{"formula": "CuC2N2S2", "sg": "P-1", "case": "sheet, 1 layer", "xc": "PBE+D3(BJ)", "remark": "not the ground state; doubtful: the run may have ended in a false, metastable or unconverged electronic or spin state", "average DOS within approximately ±0.2 eV of the Fermi level [states/eV per atom]": 0.447, "spin polarization near E_F [%]": 2.42}
{"formula": "S", "sg": "Cmmm", "case": "(001) surface, 12.9 Å film", "xc": "GGA-PBE", "average DOS within approximately ±0.2 eV of the Fermi level [states/eV per atom]": 0.469}
{"formula": "(0001) C40 TaSi₂ surface", "sg": "P6₄22", "case": "13.1 Å thick", "xc": "vdW-DF2", "average DOS within approximately ±0.2 eV of the Fermi level [states/eV per atom]": 0.646}
{"formula": "NbSe₂", "sg": "P6₃/mmc", "case": "two-dimensional crystal, layer count 1", "xc": "vdW-DF-cx", "average DOS within approximately ±0.2 eV of the Fermi level [states/eV per atom]": 0.889}
{"formula": "(001) B20 NiSi surface", "sg": "P2₁3", "case": "4.5 Å thick", "xc": "r²SCAN", "average DOS within approximately ±0.2 eV of the Fermi level [states/eV per atom]": 0.363}
{"formula": "In₂PSb", "sg": "R3m", "xc": "GGA-PBEsol", "average DOS within approximately ±0.2 eV of the Fermi level [states/eV per atom]": 0.060}
{"formula": "(001) CaBi₂ surface", "sg": "Cmcm", "case": "6.8 Å thick", "xc": "GGA-PBEsol", "average DOS within approximately ±0.2 eV of the Fermi level [states/eV per atom]": 0.962}
{"formula": "Fe₅Ni₂", "sg": "C2/m", "xc": "WC", "average DOS within approximately ±0.2 eV of the Fermi level [states/eV per atom]": 1.153, "spin polarization near E_F [%]": -5.63, "largest atomic spin magnetic moment [Bohr magnetons]": 2.284}
{"formula": "(101) MnSi₂ surface", "sg": "I4/mcm", "case": "3.6 Å thick", "xc": "GGA-PBE", "remark": "doubtful", "average DOS within approximately ±0.2 eV of the Fermi level [states/eV per atom]": 0.827}
{"formula": "Pd2GeSi", "sg": "Pmma", "case": "(100) surface, 4.9 Å film", "xc": "GGA-PBE", "average DOS within approximately ±0.2 eV of the Fermi level [states/eV per atom]": 0.205}
{"formula": "(110) WMoN surface", "sg": "Imma", "case": "5.9 Å thick", "xc": "GGA-PBE", "average DOS within approximately ±0.2 eV of the Fermi level [states/eV per atom]": 0.892}
{"formula": "(11-20) AuAg₆ surface", "sg": "R-3", "case": "11.4 Å thick", "xc": "GGA-PBE", "average DOS within approximately ±0.2 eV of the Fermi level [states/eV per atom]": 0.284}
{"formula": "(010) HfTi surface", "sg": "Cm", "case": "7.6 Å thick", "xc": "GGA-PBEsol", "average DOS within approximately ±0.2 eV of the Fermi level [states/eV per atom]": 1.118}
{"formula": "(10-10) ZrTiN₂ surface", "sg": "R-3m", "case": "5.4 Å thick", "xc": "GGA-PBE", "average DOS within approximately ±0.2 eV of the Fermi level [states/eV per atom]": 0.560}
{"formula": "Ni₃Sn₄", "sg": "C2/m", "xc": "PW91", "average DOS within approximately ±0.2 eV of the Fermi level [states/eV per atom]": 0.443}
{"formula": "(100) Fe₄Co surface", "sg": "C2/m", "case": "3.5 Å thick", "xc": "GGA-PBE", "remark": "doubtful", "average DOS within approximately ±0.2 eV of the Fermi level [states/eV per atom]": 2.055}
{"formula": "(11-20) W₆Mo surface", "sg": "R-3", "case": "17.9 Å thick", "xc": "GGA-PBE", "average DOS within approximately ±0.2 eV of the Fermi level [states/eV per atom]": 0.611}
{"formula": "LiPd2Sn", "sg": "Fm-3m", "case": "(110) surface, 8.9 Å film", "xc": "r²SCAN", "average DOS within approximately ±0.2 eV of the Fermi level [states/eV per atom]": 0.377}
{"formula": "Sn₅C₄Ge", "sg": "R3m", "xc": "GGA-PBEsol", "average DOS within approximately ±0.2 eV of the Fermi level [states/eV per atom]": 0.227}
{"formula": "Ag", "sg": "Fm-3m", "case": "(111) surface, 11.7 Å film", "xc": "GGA-PBE", "average DOS within approximately ±0.2 eV of the Fermi level [states/eV per atom]": 0.277}
{"formula": "(100) CrB-type YSi surface", "sg": "Cmcm", "case": "8.6 Å thick", "xc": "GGA-PBE", "average DOS within approximately ±0.2 eV of the Fermi level [states/eV per atom]": 0.873}
{"formula": "(001) Cu surface", "case": "5.3 Å thick", "xc": "r²SCAN+D3(BJ)", "average DOS within approximately ±0.2 eV of the Fermi level [states/eV per atom]": 0.301}
{"formula": "(11-20) WC-type NbN surface", "case": "8.9 Å thick", "xc": "GGA-PBEsol", "average DOS within approximately ±0.2 eV of the Fermi level [states/eV per atom]": 0.566}
{"formula": "(0001) Li₅Sn₂ surface", "sg": "R-3m", "case": "13.2 Å thick", "xc": "LDA", "average DOS within approximately ±0.2 eV of the Fermi level [states/eV per atom]": 0.508}